First-principles data

When FeVO$_3$ (C2/m) is calculated with r²SCAN, the net moment per magnetic atom from an unconstrained noncollinear calculation is 1.50 μ_B. When murdochite-type PbCu$_6$O$_8$ is calculated with r2SCAN+U, the net moment per magnetic atom from an unconstrained noncollinear calculation is 0.00 μ_B. When Li$_2$CuFeRh$_4$O$_9$ (P-6m2) is calculated with r2SCAN+U, the net moment per magnetic atom from an unconstrained noncollinear calculation is 0.00 μ_B. We ran r2SCAN+U on Li$_4$Mn$_8$Fe$_3$AlO$_{16}$ (Pmmm) and found that its net moment per magnetic atom from an unconstrained noncollinear calculation is 0.27 μ_B. We ran r²SCAN on Rb2GeIr3O12 (R-3m) and found that its net moment per magnetic atom from an unconstrained noncollinear calculation is 0.00 μ_B. When Bi$_2$Tc$_2$O$_7$ (Fd-3m) is calculated with r2SCAN+rVV10, the net moment per magnetic atom from an unconstrained noncollinear calculation is 0.00 μ_B. We ran r²SCAN on Nb$_2$V$_4$O$_9$ (P3c1) and found that its net moment per magnetic atom from an unconstrained noncollinear calculation is 0.00 μ_B. We ran r2SCAN+U on BaFe(AsO$_4$)$_2$ (C2/m) and found that its net moment per magnetic atom from an unconstrained noncollinear calculation is 0.00 μ_B. We ran r2SCAN+U on TaWO$_5$ (C2/c) and found that its net moment per magnetic atom from an unconstrained noncollinear calculation is 0.00 μ_B. We ran r2SCAN+rVV10 on MnAl$_2$Te$_4$ (P-3m1) and found that its net moment per magnetic atom from an unconstrained noncollinear calculation is 0.00 μ_B. When Ca$_2$MnOsO$_6$ (P2$_1$/c) is calculated with r2SCAN+U, the net moment per magnetic atom from an unconstrained noncollinear calculation is 0.00 μ_B. When Cu2WReO6 (R-3) is calculated with r2SCAN+U, the net moment per magnetic atom from an unconstrained noncollinear calculation is 0.00 μ_B.